compound	method	remark	d(Ta–N) at the transition state for the bond being cleaved [Å]	imaginary frequency of the transition state (magnitude, rigid slab) [cm⁻¹]	q_ads(TS), net Bader charge [e]	E_ZPE(TS) − E_ZPE(IS) [eV]
reaction Ta(HN(CH3)2)(N(CH3)2)(NH)* → Ta(N(CH3)2)(NH)* + HN(CH3)2* on N-terminated ε-TaN(10-11)	rev-vdW-DF2	-	3.59	79	0.36	-0.08
fragmentation of surface-bound Ta(CH3C(CH2)(CH3)N) into adsorbed atomic tantalum and adsorbed CH3C(CH2)(CH3)N on the aluminum-terminated Al3Ta(110) facet	rev-vdW-DF2	the surface itself rearranges	3.23	99	-2.49	-0.04